Simulation summary

Nb8Ni [I4/mmm, tetragonal], (1 0 0) face, 4.8 Å thick film; BEEF-vdW (remark: doubtful); electronic density of states near the Fermi level (within about 0.2 eV) 1.379 states/eV per atom
Ir2Si [Pnma, orthorhombic]; LDA (remark: doubtful: it includes the strain energy of another functional's geometry); formation energy from the elements -0.5 eV/atom
Hg2S6SeTeZn6 [Imm2, orthorhombic]; PET-OMAD-S (machine-learned potential); speed of sound (shear waves, polycrystal) 2.113 km/s; Debye temperature from elastic constants 251.5 K
BiLa4Te7 [P-4m2, tetragonal], neutral vacant Te site (site 5 of 5), 24-atom simulation cell; HISS; electronic density of states near the Fermi level (within about 0.4 eV) 0.240 states/eV per atom
Se6SnTi2 [P-31m, trigonal]; LDA; electronic density of states near the Fermi level (within about 0.4 eV) 0.408 states/eV per atom
Ba2BiCa2SSb [I4mm, tetragonal]; SevenNet-0 (machine-learned potential); G_VRH 13.69 GPa; aggregate Young's modulus Y (VRH) 35.55 GPa; single-crystal elastic constant C11 57.75 GPa; single-crystal elastic constant C12 18.34 GPa; single-crystal elastic constant C13 14.03 GPa; single-crystal elastic constant C33 56.86 GPa
Co3Si7 [Im-3m, cubic], In atom occupying a Si lattice site (4-fold site), substituted fraction x = 1/28; PET-OMat-S (machine-learned potential); substitution energy 0.8 eV
MoRh2Ti3 [P-3m1, trigonal], Ru atom occupying a Rh lattice site (next to 8 Ti), substituted fraction x = 1/12; r²SCAN; a-axis lattice constant 4.387 Å; c-axis lattice parameter 10.71 Å; mean distance between the dopant and its 8 nearest neighbours 2.655 Å; relative change in volume per atom -0.007 %